Calculated properties

Task: estimate the r²SCAN with spin–orbit coupling result for BeP2 in P4_12_12, No. 92.
Answer: electrical conductivity per relaxation time σ/τ of the undoped material at 900 K 0.00078 ×10¹⁸ per Ω m s

Task: estimate the HSE06 with spin–orbit coupling result for NbIrSi in Pnma, No. 62.
Answer: σc/τ (undoped, 300 K) 46 ×10¹⁸ per Ω m s, σc/τ (undoped, 600 K) 47 ×10¹⁸ per Ω m s and σc/τ (undoped, 900 K) 48 ×10¹⁸ per Ω m s

Q: What does r²SCAN with spin–orbit coupling give for ZrCuSiP in P4/nmm, No. 129 (remark: The undoped crystal's own electrons and holes change the coefficient by 10 μV/K or more up to 10²¹ per cm³ at 300 K, up to 10²¹ at 600 K and up to 10²¹ at 900 K, and the second set's often at heavier doping and lower temperature too. Those values, of which some even have their sign reversed, hang on the overlap, and on giving electrons and holes the same relaxation time. r2SCAN can close a real gap. HSE06 gives these bands no gap)?
A: The electrical conductivity per relaxation time σ/τ of the undoped material at 300 K is 220 ×10¹⁸ per Ω m s, the electrical conductivity per relaxation time σ/τ of the undoped material at 600 K is 210 ×10¹⁸ per Ω m s and the electrical conductivity per relaxation time σ/τ of the undoped material at 900 K is 210 ×10¹⁸ per Ω m s.

Q: What does HSE06 with spin–orbit coupling give for TeSe2 in R-3m?
A: The electrical conductivity per relaxation time σ/τ of the undoped material at 300 K is 0.016 ×10¹⁸ per Ω m s, the electrical conductivity per relaxation time σ/τ of the undoped material at 600 K is 0.44 ×10¹⁸ per Ω m s and the electrical conductivity per relaxation time σ/τ of the undoped material at 900 K is 1.6 ×10¹⁸ per Ω m s.

Q: What does HSE06 with spin–orbit coupling give for ZnIn2SnAs4 in I-42m, No. 121?
A: The intrinsic a-axis conductivity per unit relaxation time (σa/τ) at T = 300 K is 6.1e-05 ×10¹⁸ per Ω m s, the intrinsic a-axis conductivity per unit relaxation time (σa/τ) at T = 600 K is 0.022 ×10¹⁸ per Ω m s, the intrinsic a-axis conductivity per unit relaxation time (σa/τ) at T = 900 K is 0.20 ×10¹⁸ per Ω m s, the σc/τ (undoped, 300 K) is 5.5e-05 ×10¹⁸ per Ω m s, the σc/τ (undoped, 600 K) is 0.021 ×10¹⁸ per Ω m s and the σc/τ (undoped, 900 K) is 0.18 ×10¹⁸ per Ω m s.

Task: estimate the r²SCAN with spin–orbit coupling result for Ca5Sb3F in I4/mcm (remark: The undoped crystal's own electrons and holes change the coefficient by 10 μV/K or more up to 10¹⁹ per cm³ at 900 K, and the second set's often at heavier doping and lower temperature too. Those values hang on the gap, and on giving electrons and holes the same relaxation time. r2SCAN usually makes a gap too narrow. HSE06 gives these bands a gap of 0.81 eV).
Answer: intrinsic a-axis conductivity per unit relaxation time (σa/τ) at T = 600 K 0.015 ×10¹⁸ per Ω m s, intrinsic a-axis conductivity per unit relaxation time (σa/τ) at T = 900 K 0.21 ×10¹⁸ per Ω m s, σc/τ (undoped, 600 K) 0.0049 ×10¹⁸ per Ω m s and σc/τ (undoped, 900 K) 0.065 ×10¹⁸ per Ω m s

Task: estimate the r²SCAN with spin–orbit coupling result for WSeS in P-6m2, No. 187 (remark: The undoped crystal's own electrons and holes change the coefficient by 10 μV/K or more up to 10¹⁸ per cm³ at 600 K and up to 10¹⁹ at 900 K, and the second set's often at heavier doping and lower temperature too. Those values hang on the gap, and on giving electrons and holes the same relaxation time. r2SCAN usually makes a gap too narrow. HSE06 gives these bands a gap of 0.98 eV).
Answer: electrical conductivity per relaxation time σ/τ of the undoped material at 600 K 0.0075 ×10¹⁸ per Ω m s and electrical conductivity per relaxation time σ/τ of the undoped material at 900 K 0.13 ×10¹⁸ per Ω m s

Q: What does HSE06 with spin–orbit coupling give for AgScHfS4 in Imma, No. 74?
A: The intrinsic a-axis conductivity per unit relaxation time (σa/τ) at T = 900 K is 0.00050 ×10¹⁸ per Ω m s, the undoped conductivity σ along lattice vector b divided by scattering time τ at 900 K is 0.00033 ×10¹⁸ per Ω m s and the σc/τ (undoped, 900 K) is 0.00026 ×10¹⁸ per Ω m s.